triclinic CsSe3S3 in P-1, No. 2
functional: r2SCAN+rVV10
density: 3.56 g/cm^3
atomization energy per atom: 2.91 eV atom⁻¹

tetragonal MoNi12Zn3 in P4/mmm, No. 123
functional: DFT-r2SCAN
density: 9.28 g/cm^3
E_hull (compound itself excluded from the hull): 12 meV atom⁻¹
atomization energy per atom: 4.22 eV atom⁻¹
DOS at EF: 0.61 per eV per atom

Zn2Ni3O8 in C2/m
functional: r2SCAN+U
density: 5.73 g/cm^3
E_hull (compound itself excluded from the hull): 81 meV atom⁻¹

TlZr2S4 in P21/m
functional: DFT-r2SCAN
density: 4.70 g/cm^3
E_hull (compound itself excluded from the hull): -12 meV atom⁻¹
atomization energy per atom: 5.19 eV atom⁻¹
DOS at EF: 0.38 per eV per atom

monoclinic LiAlGe2N4 in Pc, No. 7
functional: DFT-r2SCAN
density: 4.54 g/cm^3
E_hull (compound itself excluded from the hull): -13 meV atom⁻¹
atomization energy per atom: 4.77 eV atom⁻¹

rhombohedral Ca3MnN3 in R-3, No. 148
functional: DFT-r2SCAN
density: 3.29 g/cm^3
E_hull (compound itself excluded from the hull): 30 meV atom⁻¹
atomization energy per atom: 4.42 eV atom⁻¹
DOS at EF: 0.03 per eV per atom

tetragonal NbOs in P4/mmm, No. 123
functional: DFT-r2SCAN
density: 14.66 g/cm^3
E_hull (compound itself excluded from the hull): 77 meV atom⁻¹
atomization energy per atom: 7.45 eV atom⁻¹
DOS at EF: 0.97 per eV per atom

MgIn2Te4 in P-42c
functional: r2SCAN+rVV10
density: 5.15 g/cm^3
E_hull (compound itself excluded from the hull): -8 meV atom⁻¹
atomization energy per atom: 3.05 eV atom⁻¹
measured: MgIn2Te4 (β-Cu2HgI4 type, I-42m): density 5.39 g/cm³

aragonite-type NdBO3
functional: DFT-r2SCAN
density: 5.75 g/cm^3
E_hull (compound itself excluded from the hull): -86 meV atom⁻¹

tetragonal CsCo4Ge3 in P4/mmm, No. 123
functional: r2SCAN+rVV10
density: 6.49 g/cm^3
E_hull (compound itself excluded from the hull): 280 meV atom⁻¹
atomization energy per atom: 3.99 eV atom⁻¹
DOS at EF: 0.52 per eV per atom

rhombohedral LuAl(BO3)2 in R-3, No. 148
functional: DFT-r2SCAN
density: 5.60 g/cm^3
E_hull (compound itself excluded from the hull): 10 meV atom⁻¹
atomization energy per atom: 6.88 eV atom⁻¹

monoclinic V2W4O17 in C2/m, No. 12
functional: DFT-r2SCAN
density: 5.78 g/cm^3
E_hull (compound itself excluded from the hull): 79 meV atom⁻¹
atomization energy per atom: 6.18 eV atom⁻¹